When ZrTi2O6 in C2 is calculated with evGW@r2SCAN, the calculated max. energy gap near EF is 7.493 eV and the calculated HOMO-LUMO energy gap ΔEHL is 7.493 eV.